formula  space group  functional  electronic density of states at the Fermi level N(EF) [per eV per atom]
In3Ga8  Immm  r2SCAN  0.35
Pd₄Au₅In intermetallic  #2  r2SCAN  0.26
CuAu₅Bi₄ intermetallic  #79  r2SCAN  0.43
Mg₄CuIn intermetallic  #15  r2SCAN  0.33